Computed values

orthorhombic C₂H₃Cl₃GaN (space group Pnma); r2SCAN+rVV10; theoretical lowest direct bandgap 5.55 eV
Li2CeN2 (space group P-3m1); r2SCAN; electron effective mass in the ab plane 14 mₑ; me* along c 8.0 mₑ
monoclinic Ce2 N6 Pu1 Sr3 (space group C2/m); r2SCAN; energy separation between the spin-up and spin-down valence band maxima 0.69 eV; fully spin-polarised energy range at the bottom of the conduction band 0.13 eV
C5H6ClCrNO3 (space group Cc); r2SCAN+rVV10; electron effective mass mn* (density of states) 18 mₑ; conduction-band effective DOS at 300 K 1.9e+21 cm⁻³; E_CB2 − E_CB1 0.00 eV; hole effective mass 24 mₑ; effective hole mass for density of states calculations 20 mₑ; valence band effective density of states Nv at 300 K 2.2e+21 cm⁻³
tetragonal Cu6 Si2 Sr1 (space group P4/mmm); r2SCAN; real part of the dielectric constant at a wavelength of 633 nm -8.0; imaginary part of the dielectric function at 633 nm 14
LiCaUS4 (space group Imma); r2SCAN+rVV10; theoretical lowest direct bandgap 1.15 eV; theoretical Eg (with SOC) 0.88 eV
monoclinic C₁₁H₁₅N₃O₂ (space group C2/c); r2SCAN+rVV10; theoretical lowest direct bandgap 2.48 eV
monoclinic C₄H₃BrN₂O (space group P2₁/c); r2SCAN+rVV10; ρ 2.36 g cm⁻³
C2H6CdO6 (space group P21/c); r2SCAN+rVV10; Cd 4d electron count per atom (filled states) 10; centre of gravity of the occupied Cd 4d states with respect to the top of the valence band -5.63 eV; H 1s electron count per atom (filled states) 0.5; centre of gravity of the occupied H 1s states with respect to the top of the valence band -6.04 eV; C 2p electron count per atom (filled states) 1.9; centre of gravity of the occupied C 2p states with respect to the top of the valence band -5.73 eV
tetragonal Ba5 Si2 Te1 (space group I4/mcm); r2SCAN (remark: metallic, and in good metals electrons carry most of the heat); Pugh ratio (K/G) 1.86; longitudinal sound velocity 3.02 km s⁻¹; S-wave velocity VS 1.69 km s⁻¹; mean sound velocity vm 1.88 km s⁻¹; θD 166 K; κ_min 0.31 W/m-K
tetragonal Au2 Ca1 Ge2 (space group I4/mmm); r2SCAN; ωp 6.33 eV; root-mean-square Fermi velocity 8.33 ×10⁵ m/s; resistivity–mean free path product (ρλ) 10.7 ×10⁻¹⁶ Ω m²; lowest Drude plasma frequency 4.78 eV; ωp,max 6.98 eV; resistivity–mean free path product along the best axis 9.15 ×10⁻¹⁶ Ω m²
trigonal Br6 Sn1 Tl1 V1 (space group P312); HSE06; theoretical lowest direct bandgap 1.01 eV; theoretical Eg (with SOC) 0.86 eV